According to transition-state theory on r2SCAN+rVV10, one adsorbed Pd atom on an Mo(211) substrate (remark: this method missed its lab check on barriers; the slab's magnetism may be an artefact) has a rate per path of hopping in the easiest direction (25 °C) of 1.2e+07 s⁻¹, a rate per path of hopping in the easiest direction (100 °C) of 1.3e+08 s⁻¹, a rate per path of hopping in the easiest direction (250 °C) of 1.9e+09 s⁻¹ and a rate per path of hopping in the easiest direction (400 °C) of 8.2e+09 s⁻¹. According to r²SCAN, a Si dangling bond (backed by one Ge, one O and one Si) with added Cl near the interface of SiO2 on Si0.5Ge0.5(001) strained to Si (Si0.5Ge0.5 side of interface 2, d = 0.7 Å) (remark: one site in one model; the site was built around H, so may be tight; a lower structure may be missing; not checked against measurements) has a binding energy (positive if bound) relative to a free Cl atom (charge 0 before and after) of 2.83 eV, a binding energy (positive if bound) relative to a free Cl atom (Fermi level at the VBM of Si0.5Ge0.5) of 2.83 eV, a binding energy (positive if bound) relative to a free Cl atom (Fermi level at mid-gap of Si0.5Ge0.5) of 2.83 eV and a binding energy (positive if bound) relative to a free Cl atom (Fermi level at the CBM of Si0.5Ge0.5) of 2.83 eV.